When Sc2GeSiO7 in Cm, monoclinic (shear strain of +3% between the [010] and [001] directions) is calculated with PBE (remark: doubtful), the harmonic average of the effective mass of holes over crystal directions is 3.024 m₀.
Experiment gives unstrained ZnO (wurtzite, P63mc) a hole mass of 0.6 m_e (298 K). When wurtzite zinc(II) oxide in P63mc, hexagonal (under uniaxial strain of -1% in the [1-100] direction) is calculated with r²SCAN+D3(BJ)-ATM, the harmonic average of the effective mass of holes over crystal directions is 0.571 m₀, the E(ε) − E(0) is 0.452 meV atom⁻¹ and the uniaxial stress (+ tensile, − compressive) is -1.184 GPa.
When Al5PAs2Sb2 in Imm2, orthorhombic (in the Ga5PAs2Sb2 lattice) is calculated with PBE, the harmonic average of the effective mass of holes over crystal directions is 0.309 m₀.
When PbCaO2 in P-6m2 is calculated with PBEsol, the harmonic average of the effective mass of holes over crystal directions is 0.719 m₀, the Hill shear modulus is 34.35 GPa, the polycrystalline Young's modulus (Hill) is 92.65 GPa, the C11 is 136.6 GPa and the C12 is 91.79 GPa.
When AlIn3N4 in Cm, monoclinic (biaxially strained by -1.5% in the (001) plane) is calculated with TPSS (remark: doubtful: the gap is so narrow that the bands may be inverted), the harmonic average of the effective mass of holes over crystal directions is 0.122 m₀.
When Mo3WS8 in Pmm2, orthorhombic (biaxially strained by -0.75% in the (010) plane) is calculated with GFN1-xTB (tight binding) (remark: doubtful: it relaxed to a cell whose proportions differ from the given one's by over 8%), the harmonic average of the effective mass of holes over crystal directions is 0.993 m₀, the E(ε) − E(0) is 1.252 meV atom⁻¹ and the mean in-plane stress σ_∥ (positive = tensile) is -1.545 GPa.
We ran PBEsol on Ge2SeSO6 in Pm, monoclinic (remark: doubtful) and found that its harmonic average of the effective mass of holes over crystal directions is 1.709 m₀.
When Ga2Al2SnO8 in C2/m (+2% biaxial strain in the (001) plane, other dimensions held) is calculated with vdW-DF2 (remark: doubtful), the harmonic average of the effective mass of holes over crystal directions is 3.342 m₀.
When Pb2ZrTiO6 (lead zirconate titanate 50/50) in P4/mmm, tetragonal is calculated with r2SCAN, the harmonic average of the effective mass of holes over crystal directions is 0.462 m₀.
When K3NaH4 in Pmmm, orthorhombic is calculated with PBE, the harmonic average of the effective mass of holes over crystal directions is 1.302 m₀, the Hill shear modulus is 11.12 GPa, the polycrystalline Young's modulus (Hill) is 26.87 GPa, the Poisson's ratio (Hill) is 0.208 and the isotropic aggregate V_P is 4.585 km s⁻¹.
We ran PBEsol+D3(BJ) on AlGaIn2O6 in R3, rhombohedral (remark: doubtful) and found that its harmonic average of the effective mass of holes over crystal directions is 1.545 m₀.
When Al2AsSb in Ima2, orthorhombic is calculated with PBEsol, the harmonic average of the effective mass of holes over crystal directions is 0.201 m₀ and the energy relative to the P-4m2 ordering is 3.361 meV atom⁻¹.
We ran PBEsol on Zr2N2O in I4/mmm (remark: doubtful) and found that its harmonic average of the effective mass of holes over crystal directions is 0.653 m₀.
We ran GFN1-xTB (tight binding) on cubic boron nitride (at a pressure of 6 GPa) and found that its harmonic average of the effective mass of holes over crystal directions is 0.741 m₀.
Measurements on unstrained ZnS (phase not stated) find a hole mass of 0.57 m_e (average weighted mass). When 4H-zinc(II) sulfide in P63mc, hexagonal (+1.6% biaxial (10-10) strain at constant perpendicular cell length) is calculated with PBEsol, the harmonic average of the effective mass of holes over crystal directions is 0.404 m₀, the E(ε) − E(0) is 4.516 meV atom⁻¹ and the mean in-plane stress σ_∥ (positive = tensile) is 2.697 GPa.
We ran revPBE on HfTiSr2O6 in I4/m, tetragonal (remark: doubtful) and found that its harmonic average of the effective mass of holes over crystal directions is 1.987 m₀.
We ran vdW-DF-cx on HfSnO4 in P-4m2 and found that its harmonic average of the effective mass of holes over crystal directions is 1.742 m₀.
When Sc3InN4 in P-6m2, hexagonal is calculated with r2SCAN, the harmonic average of the effective mass of holes over crystal directions is 0.337 m₀.
We ran PBE on HfTi2Ni3Sn3 in Imm2 and found that its harmonic average of the effective mass of holes over crystal directions is 0.816 m₀.
We ran r²SCAN+D3(BJ) on GeSnS2Se2 in P3m1, trigonal and found that its harmonic average of the effective mass of holes over crystal directions is 0.484 m₀.
When GeSi2O6 in C2, monoclinic (biaxially strained by +2% in the (001) plane) is calculated with PBEsol (remark: doubtful), the harmonic average of the effective mass of holes over crystal directions is 3.304 m₀.
When TiHfY2O7 in Cm, monoclinic (biaxially strained by -1% in the (010) plane) is calculated with PBEsol, the harmonic average of the effective mass of holes over crystal directions is 1.482 m₀.
We ran mBJ on SnHfGe2O8 in Cmm2, orthorhombic (biaxially strained by +2.4% in the (010) plane) and found that its harmonic average of the effective mass of holes over crystal directions is 2.175 m₀.
We ran LDA on Au2KBr3 in Cmcm, orthorhombic (remark: doubtful) and found that its harmonic average of the effective mass of holes over crystal directions is 0.866 m₀.